Computed values

Compound	Symmetry	System	Method	Remark	Magnetic moment [μB per atom]	experiment
NiBr₂ (nickel bromide)	R3̄m, No. 166	freestanding sheet, 1 layer thick	DFT (LDA)	-	0.67	-
intermetallic CoCuAl	F4̄3m, No. 216	(110) facet, slab thickness = 7.9 Å	DFT-PBE	doubtful: the cells may differ in a second way, such as a distortion that only some of them made, so their differences needn't come from the stated change	0.19	-
MnTe	P63/mmc	(11-20) surface, 8.3 Å film	DFT (LDA)	not the ground state	1.80	-
Ni	-	(001) facet, slab thickness = 6.9 Å	revPBE	-	0.68	-
Co2Ni2Cu	R-3m	(10-11) surface, 8.5 Å film	DFT (LDA)	-	0.91	-
Cr₂F₃Cl₃	R3, No. 146	freestanding sheet, 1 layer thick	LDA+U	-	0.75	-
intermetallic MnFe₂Ni₃	Pmmm, No. 47	-	DFT-PBEsol	-	1.47	-
trirutile FeTa₂O₆	-	(100) facet, slab thickness = 4.8 Å	DFT-r2SCAN	-	0.44	-
Co4Pd3	C2/m	-	optB86b-vdW	-	1.13	-
CrFeTe2	P-3m1	(11-20) surface, 4.0 Å film	DFT (LDA)	-	1.22	-
L21 MnAu₂Al	-	-	DFT-PBE	-	0.97	saturation moment per atom 1.05 μB (L2_1)
IrCoCdSi	P4mm	(110) surface, 8.0 Å film	DFT (LDA)	-	0.13	-
intermetallic VFe	Pm3̄m, No. 221	(110) facet, slab thickness = 6.1 Å	DFT-PBE	doubtful	0.00	-
CrF₂ (chromium fluoride)	P2₁/c, No. 14	(010) facet, slab thickness = 11.6 Å	DFT-HSE06	-	1.33	-
FeSiO₃	C2/c, No. 15	(001) facet, slab thickness = 5.0 Å	DFT (LDA)	-	0.80	-
intermetallic CoCuAl₂	P4/mmm, No. 123	-	DFT-PBEsol	-	0.08	-